Computed values

wurtzite aluminium nitride, Sc-Ge pair (Sc<sub>Al</sub>–Ge<sub>Al</sub>), charge 0, spin 1/2, about C1 symmetry, nucleus: Al with 4 N at 1.88 to 1.90 Å, 5.23 Å from the atom with the most spin
functional: HSE06 hybrid DFT
remark: this charge is never the stable one; rough, as it's sensitive to the k-mesh; the isotropic part lacks core polarization
isotropic hyperfine parameter a for ²⁷Al: 17.3 MHz
axial part b of the aluminum-27 hyperfine interaction (A∥ = A<sub>iso</sub> + 2b): 0.66 MHz